Crystal; Space group; Case; Functional; m_e* [m0]; measured
Ge2STe; R3m; -; mBJ; 0.29; -
hexagonal Na3Sb; P63/mmc; biaxial ε_∥ = +1%, (0001) plane; DFT-LDA; 0.07; -
KBiS2; R-3m; -; DFT (PBEsol); 0.24; -
Ga3P2Sb; I-4m2; -; DFT (PBEsol); 0.07; -
Ba2MoWO8; I-4; -; DFT-LDA; 1.78; -
CdTe; -; at 2 gigapascals; DFT (PBE); 0.06; CdTe (F-43m) at ambient pressure: electron mass 0.096 m_e (298 K, density-of-states)
ZnSiN2; P3m1; +2% (10-10) biaxial strain, out-of-plane dimension fixed; DFT (PBE); 0.18; -
anatase TiO2; I41/amd; -; revPBE; 0.59; electron mass 1 m_e (anatase, smallest effective mass, slightly oxygen-deficient)